r2SCAN run on an extra Cu atom in hydrogenated amorphous silicon carbonitride (SiCN:H) with 39% H, charge 0, mean over cells (remark: the glass is a bond-switching model) finished: Cu Bader charge, initial configuration of migration = 0.36 e, total spin magnetic moment at the initial NEB endpoint = 1 Bohr magnetons, d_min(Cu–X), X = any atom, migration initial state = 1.78 angstrom, strain energy of the glass in the initial state of migration = 3.28 eV
r2SCAN on r2SCAN+rVV10 geometries run on clean Cu(111) surface, surface Cu atom (bonded to 9 Cu, and to N of the adsorbate; 0.2 Å above the adsorbate-free surface's top heavy atom) beside intact adsorbed BuNH2, adsorbed at a surface density of 1.14 × 10¹⁴ per cm² finished: ground-state Bader charge of Cu = 0.16 e, q_Bader(Cu) with the core hole (hole charge included) = 0.66 e
r2SCAN run on an extra Cu atom in amorphous InGaZnO4, charge +2, mean over cells (remark: a learned potential made the glass; a saddle is unconfirmed) finished: Bader charge of Cu at the transition state of migration = 1.07 e, net spin moment at the migration saddle point = 1 Bohr magnetons, d_min(Cu–X), X = any atom, migration saddle point = 1.83 angstrom, E_strain(TS) of the amorphous host, migration = 3.11 eV
r2SCAN run on an extra Cu atom in amorphous SiO2 of ordinary density, built by bond switching, charge +1, mean over cells (remark: the glass is a bond-switching model) finished: Cu Bader charge, initial configuration of migration = 0.75 e, total spin magnetic moment at the initial NEB endpoint = 0 Bohr magnetons, d_min(Cu–X), X = any atom, migration initial state = 1.92 angstrom, strain energy of the glass in the initial state of migration = 0.54 eV
r2SCAN run on an extra Cu atom in hydrogenated amorphous silicon nitride (SiN:H) with 20% H, charge +1, mean over cells' lowest sites (remark: the glass is a bond-switching model; the guest binds to a flaw of the glass in some cells) finished: Bader partial charge of copper = 0.59 e, spin moment of the whole cell (N↑ − N↓) = 0 Bohr magnetons
r2SCAN run on extra Cu atom in OSG (SiCOH) with a methyl group on every Si, q = +1, mean over supercells (remark: the glass is a bond-switching model; a saddle is unconfirmed) finished: Bader charge of Cu at the transition state of migration = 0.71 e, net spin moment at the migration saddle point = 0 Bohr magnetons, d_min(Cu–X), X = any atom, migration saddle point = 1.89 angstrom, E_strain(TS) of the amorphous host, migration = 0.63 eV
r2SCAN run on W [Pm-3n], Cu migration by the interstitial mechanism finished: Q_Bader(Cu), lowest-energy state = -0.80 e, Cu magnetic moment in the lowest-energy configuration = 0.0 Bohr magnetons, relaxation volume Ω_rel of the lowest-energy state = 15.9 Å^3, closest Cu-W contact in the lowest-energy structure = 2.23 angstrom
r2SCAN run on TaN [P-6m2], Cu migration by the vacancy mechanism, on N's site, paired with a vacancy of N finished: Q_Bader(Cu), lowest-energy state = -1.04 e, Cu magnetic moment in the lowest-energy configuration = 0.0 Bohr magnetons, relaxation volume Ω_rel of the lowest-energy state = 10.4 Å^3, closest Cu-Ta contact in the lowest-energy structure = 2.28 angstrom, closest Cu-N contact in the lowest-energy structure = 2.83 angstrom